r2SCAN+rVV10 run on Gd-doped Pbcn HfO₂ (6.25 cat.% Gd) with compensating O vacancies on 1.56% of O sites, epitaxial constraint: polar phase (111), biaxial strain +3%, orientation of lowest energy for this phase, 1 SQS, Hf₃₀Gd₂O₆₃ finished: mean Bader charge of Gd = 2.22 e, mean Bader charge of Hf = 2.73 e, mean Bader charge of O = -1.37 e